HSE12 run on MgS [P4_2/mnm], (101) surface plane, t_film = 10.5 Å finished: calculated lowest direct band-gap energy E_dir = 4.481 eV
HISS+SOC run on BiSb3S3Te3 [Pm], 2D form, 2-layer finished: calculated lowest direct band-gap energy E_dir = 0.820 eV
DFT-HSE06 run on Ga2Al3P5 [R3m] finished: calculated lowest direct band-gap energy E_dir = 2.979 eV
optB88-vdW run on Pt2SnSe6 [P-31m] finished: calculated lowest direct band-gap energy E_dir = 0.420 eV
DFT-HSE06 run on Zn2CdSeTe2 [I-4m2], (100) surface plane, t_film = 8.6 Å finished: calculated lowest direct band-gap energy E_dir = 2.169 eV
HISS run on SnCsS3 [P-1], (110) surface plane, t_film = 14.4 Å finished: calculated lowest direct band-gap energy E_dir = 3.478 eV [measured: bulk SnCsS3 (triclinic, P-1): band gap = 2.44 eV]
HISS run on NbK2RbO4 [I-42m], (100) surface plane, t_film = 5.9 Å finished: calculated lowest direct band-gap energy E_dir = 5.166 eV
MS1 run on GeTe [R-3m], sheet, 2 layers finished: calculated lowest direct band-gap energy E_dir = 0.394 eV
DFT-r2SCAN run on YHOS [P2_1/m] finished: calculated lowest direct band-gap energy E_dir = 3.469 eV
PBEsol+D3(BJ) run on HgNaRbF6 [P312], (11-20) surface plane, t_film = 8.8 Å (remark: doubtful: the gap is so narrow that the bands may be crossed or inverted) finished: calculated lowest direct band-gap energy E_dir = 0.123 eV
DFT-r2SCAN run on Sc2Te3 [R-3], (10-10) surface plane, t_film = 8.1 Å finished: calculated lowest direct band-gap energy E_dir = 0.759 eV
DFT (LDA) run on Sn2Pb3Se2Te3 [C2/m], (100) surface plane, t_film = 19.1 Å finished: calculated lowest direct band-gap energy E_dir = 0.172 eV